Within optB88-vdW on rev-vdW-DF2 geometries, an ordered monolayer of the aminosilane C14H16F17NSi (O-H* + R-SiMe2(NMe2) → O-SiMe2R* + HNMe2, R = 1H,1H,2H,2H-perfluorodecyl) on hydroxylated rutile SnO2(110), with 4.7 terminal OH and 4.7 bridging OH per nm² (3.11 molecules per nm², 2 per cell) (remark: this kind of calculation missed its lab check; sensitive to the slab's thickness; such changes were mostly too negative) is found to have a WF shift vs. uncoated substrate (flat-band vacuum-level step) of 0.93 eV.
An ordered monolayer of the sulfonic acid C4H10O3S (R-SO3H → RSO3* + H*, R = butyl, H* on a surface anion) on pristine (101̄0) surface of wurtzite ZnO (2.39 molecules/nm², 2 per cell) was studied in BEEF-vdW on rev-vdW-DF2 geometries (remark: this kind of calculation missed its lab check; such changes were mostly too negative), where its WF shift vs. uncoated substrate (flat-band vacuum-level step) equals 0.24 eV.
An ordered monolayer of the phosphonic acid C2H7O3P (R-PO(OH)2 → RPO3H* + H*, R = ethyl, H* on a surface anion) on clean rutile TiO₂(110) slab (5.23 molecules/nm², 2 per cell) was studied in BEEF-vdW on rev-vdW-DF2 geometries (remark: this kind of calculation missed its lab check; sensitive to the slab's thickness; such changes were mostly too negative; not every molecule is bonded to the surface; a proton has passed between the heads, so the equation gives their average form), where its WF shift vs. uncoated substrate (flat-band vacuum-level step) equals -0.82 eV.
Within optB88-vdW on rev-vdW-DF2 geometries, an ordered monolayer of the phosphonic acid C6H7O3P (R-PO(OH)2 → RPO3H* + ½ H2, R = phenyl) on bare Ag(111) (4.63 molecules per nm², 2 per cell) (remark: this kind of calculation missed its lab check; such changes were mostly too negative; noisy by about 0.05 eV) is found to have a work function change upon coating of -0.78 eV.
An ordered monolayer of the alcohol C12H26O (R-OH → RO* + ½ H2, R = dodecyl) on pristine RuAl(110) (3.19 molecules/nm², 2 per cell) was studied in rev-vdW-DF2 (remark: this kind of calculation missed its lab check; r2SCAN+rVV10's magnetism here may be an artefact; such changes were mostly too negative), where its work function change upon coating equals -1.65 eV.
Within rev-vdW-DF2, an ordered monolayer of the phosphonic acid C6H2F5O3P (R-PO(OH)2 → RPO3H* + ½ H2, R = pentafluorophenyl) on pristine Rh(111) (3.22 molecules/nm², 2 per cell) (remark: this kind of calculation missed its lab check; such changes were mostly too negative) is found to have a work function change upon coating of -0.46 eV.
An ordered monolayer of the sulfonic acid C8H18O3S (R-SO3H → RSO3* + H*, R = octyl, H* on a surface anion) on clean rutile GeO₂(110) slab (4.2 molecules/nm², 3 per cell) was studied in BEEF-vdW on rev-vdW-DF2 geometries (remark: this kind of calculation missed its lab check; sensitive to the slab's thickness; such changes were mostly too negative; not every molecule is bonded to the surface), where its WF shift vs. uncoated substrate (flat-band vacuum-level step) equals -1.63 eV.
An ordered monolayer of the carboxylic acid C13H26O2 (R-COOH → RCOO* + H*, R = dodecyl, H* on a surface anion) on pristine GaN(101̄0) (4.06 molecules/nm², 2 per cell) was studied in r²SCAN+rVV10 on rev-vdW-DF2 geometries (remark: this kind of calculation missed its lab check; such changes were mostly too negative), where its WF shift vs. uncoated substrate (flat-band vacuum-level step) equals -0.89 eV.